Computed values

[DFT-r2SCAN] IrLaH6 [R-3m, #166], (11-20)-plane biaxial strain: -1.2%: frequency of the lowest Γ-point optical mode (negative values denote imaginary frequencies) = 73.45 cm⁻¹, average electronic part of the relative permittivity = 6.233, isotropically averaged refractive index n(λ → ∞) = 2.497
[rVV10] Cd3S2Se [Immm]: V/N = 22.1 Å3/atom
[DFT-PBEsol] PtSr3O4 [I4/mmm, #139]: frequency of the lowest Γ-point optical mode (negative values denote imaginary frequencies) = 26.77 cm⁻¹, average electronic part of the relative permittivity = 5.019, isotropically averaged refractive index n(λ → ∞) = 2.240, birefringence (ne − no) = -0.198
[B1WC] Zr3S2Se4 [R3, #146], at 0.5 GPa: calculated lowest direct bandgap = 1.917 eV
[DFT-HSE06] GaAlCu2Cl8 [C2, #5]: formation energy = -1.23 eV/atom
[DFT-HSE06] AsTaO4 [I41/a, #88]: V/N = 11.1 Å3/atom
[PBEsol+D3(BJ)] Al2BaTe4 [I422, #97]: formation energy = -0.84 eV/atom
[TPSS] W4ZrHf [F-43m, #216]: V/N = 18.3 Å3/atom
[r2SCAN+D3(BJ)] Mo3TaSe7Te [P3m1, #156], at 3 GPa: V/N = 20.2 Å3/atom
[SG4] InGaAs2 [Cm], +1.5% biaxial strain in the (001) plane: frequency of the lowest Γ-point optical mode (negative values denote imaginary frequencies) = 38.03 cm⁻¹
[SevenNet-l3i5 (machine-learned potential)] Cd2SSe [I41/amd, #141], at 2 GPa: V/N = 21.7 Å3/atom
[SevenNet-l3i5 (machine-learned potential)] RhNaF6 [R-3, #148] (remark: without LO-TO splitting): highest optical phonon frequency at Γ = 583 cm⁻¹
[DFT-PBEsol] Ni2SrSi2N [I4/mmm, #139], uniaxially strained by +1% along [100]: N(E) within ~0.2 eV of EF = 0.331 states/eV per atom, E(ε) − E(0) = 0.467 meV atom⁻¹, uniaxial stress σ (positive in tension) = 1.128 GPa
[DFT-PBEsol] CuNbHf [P4/nmm, #129]: phonon-limited basal-plane resistivity at 300 K = 18.44 uOhm cm, c-axis ρe-ph at 300 K = 49.49 uOhm cm, λep = 0.611, electronic mean free path ℓ at 300 K = 4.015 nm
[LDA (VWN)] AlTiRu [I4mm, #107], strained +6.75% in shear between [110] and [001]: N(E) within ~0.2 eV of EF = 1.331 states/eV per atom, ⟨vF⟩ = 1.682 10⁵ m/s, maximum site-projected spin moment = 0.000 μ_B
[MACE-MPA-0 (machine-learned potential)] NbRu5 [Cmmm]: frequency of the lowest Γ-point optical mode (negative values denote imaginary frequencies) = 85.51 cm⁻¹
[DFT-PBEsol] ZrTiAs2 [R-3m]: formation energy = -1.02 eV/atom
[SevenNet-l3i5 (machine-learned potential)] Ru2LaB2 [Fddd, #70]: formation energy = -0.54 eV/atom
[PET-OMat-S (machine-learned potential)] ZnMgS2 [I-42d, #122], uniaxially strained by +3% along [110]: E(ε) − E(0) = 3.865 meV atom⁻¹, uniaxial stress σ (positive in tension) = 1.902 GPa
[PET-OMat-S (machine-learned potential)] GaNiMo2 [F-43m, #216], same cell size and shape as Fe2NiGa (remark: without LO-TO splitting): highest optical phonon frequency at Γ = 305 cm⁻¹
[DFT-HSE06] Co4Fe3Ge2 [P-3m1, #164]: magnetization M = 1.78 μB per atom
[DFT-PBEsol] HgCdMg2Se4 [Pm, #6]: V/N = 28.1 Å3/atom
[DFT-HSE06] CdGeSe2 [P4/mmm]: single-crystal elastic constant C33 = 144.2 GPa, single-crystal elastic constant C44 = 27.77 GPa, Poisson's ratio (Hill) = 0.264, longitudinal sound velocity vl (polycrystalline) = 4.284 km/s, transverse acoustic velocity vT in polycrystalline form = 2.425 km/s, elastic Debye temperature θD = 284.2 K
[DFT-r2SCAN] BiCu2LaO2S2 [P4mm, #99]: K0 = 88 GPa